Calculated properties

* silicon, divacancy (V2) (VSi–VSi), charge +1, spin 1/2, about C2h symmetry, nucleus: Si with 3 Si at 2.33 to 2.34 Å, with the most spin, mean of 2 alike: DD-PBE0 on HSE06 geometries (remark: the ground state is unsure; not the lowest state that a search found) spin density integrated over the atom's Voronoi cell 0.311 electrons
* tetragonal hafnium silicate in I4_1/amd, oxygen–silicon divacancy (VO–VSi), charge -1, spin 1/2, about C1 symmetry, nucleus: Hf with 8 O at 2.05 to 2.27 Å, 2.05 Å from the atom with the most spin: PBEsol on HSE06 geometries (remark: this charge is never the stable one) spin density integrated over the atom's Voronoi cell 0.000 electrons
* 4H-SiC in P63mc, interstitial Si, 4H polytype, charge +3, spin 1/2, about C3v symmetry, nucleus: C with 5 Si at 1.83 to 2.06 Å, 1.83 Å from the atom with the most spin, mean of 3 alike: r2SCAN on HSE06 geometries (remark: this charge is never the stable one) spin density integrated over the atom's Voronoi cell 0.041 electrons
* bixbyite yttrium oxide, vacant Y site (VY), charge +1, spin 1, on the Y site with 6 O at a mean 2.28 Å, about C1 symmetry, nucleus: Y with 6 O at 2.21 to 2.33 Å, 2.28 Å from the atom with the most spin: PBEsol on HSE06 geometries (remark: the state is in doubt) spin density integrated over the atom's Voronoi cell -0.010 electrons
* monoclinic hafnium oxide, pair made of a substitutional F impurity at the O site and an interstitial H atom (F_O–H_i), charge -1, spin 1/2, on the O site with 3 Hf at a mean 2.08 Å, about C1 symmetry, nucleus: Hf with 7 O at 2.05 to 2.22 Å, 4.08 Å from the atom with the most spin: hybrid DFT (HSE06) (remark: this charge is never the stable one) spin density integrated over the atom's Voronoi cell 0.022 electrons, s-orbital spin population in the atom's PAW sphere 0.001 electrons, atomic d spin population ρ_d (PAW sphere) 0.021 electrons
* rutile SnO2 in P42/mnm, Si on Sn's site, charge +1, spin 1/2, about C2v symmetry, nucleus: Si with 5 O at 1.74 to 1.82 Å, part of the defect, 2.13 Å from the atom with the most spin: DD-PBE0 on HSE06 geometries spin density integrated over the atom's Voronoi cell -0.009 electrons
* β-Si3N4 in P63/m, P on Si's site next to interstitial O, charge 0, spin 1/2, about Cs symmetry, nucleus: Si with 4 N at 1.73 to 1.75 Å, 3.34 Å from the atom with the most spin, mean of 2 alike: DD-PBE0 on HSE06 geometries spin density integrated over the atom's Voronoi cell 0.000 electrons
* HfZrO4 in Pc, La on Hf's site, polar orthorhombic phase, Hf and Zr in alternate (001) planes, charge 0, spin 1/2, about C1 symmetry, nucleus: Hf with 7 O at 2.02 to 2.23 Å, 2.2 Å from the atom with the most spin: r2SCAN on HSE06 geometries (remark: a lower, rearranged state exists; the defect's images may have set the spin's place) spin density integrated over the atom's Voronoi cell -0.015 electrons
* quartz (silica) in P3_221, substitutional Ir impurity at the Si site (IrSi), charge 0, spin 3/2, about C1 symmetry, nucleus: Si with 4 O at 1.61 to 1.62 Å, 3.18 Å from the atom with the most spin: DD-PBE0 on HSE06 geometries spin density integrated over the atom's Voronoi cell 0.006 electrons
* gallium arsenide, interstitial C atom (C_i), charge +1, spin 1/2, about C2v symmetry, nucleus: Ga with 4 As at 2.44 to 2.45 Å, 7.33 Å from the atom with the most spin, mean of 4 alike: PBEsol on HSE06 geometries spin density integrated over the atom's Voronoi cell 0.004 electrons
* zinc-blende SiGe in F-43m, interstitial C atom (C_i), an ordered alloy, charge -1, spin 1/2, about Cs symmetry, nucleus: Ge with 1 C at 1.88 Å and 2 Si at 2.32 Å, with the most spin: r2SCAN on HSE06 geometries spin density integrated over the atom's Voronoi cell 0.415 electrons
* germanium, N on a lattice site (NGe), at the measured lattice, charge 0, spin 1/2, about C3v symmetry, nucleus: Ge with 4 Ge at 2.45 to 2.48 Å, 4.21 Å from the atom with the most spin, mean of 6 alike: r2SCAN on HSE06 geometries (remark: probably depends on the cell's size; sensitive to the k-mesh) spin density integrated over the atom's Voronoi cell 0.015 electrons